Computed values

gas-phase dissociation IrCp(vtms) → Ir(vtms) + Cp, vtms: vinyltrimethylsilane by ωB97M-V//ωB97X-D3(BJ) (remark: not checked against measurements) -> dissociation energy at 0 K 4.26 eV
near-interface V_In at the cation-terminated In0.5Ga0.5As(001)/Al2O3 interface, 9.3 Å into the In0.5Ga0.5As from interface 2, the lower cation-terminated (001) face of In0.5Ga0.5As against Al2O3, at a site bonded to 4 As by r2SCAN (remark: one site in one model; shallow levels aren't counted; the defect moves or rebonds away from this site) -> preferred charge state in the p-type limit (Fermi level at the In0.5Ga0.5As VBM) 1 e, stable charge q at the In0.5Ga0.5As conduction-band edge Fermi level position -2 e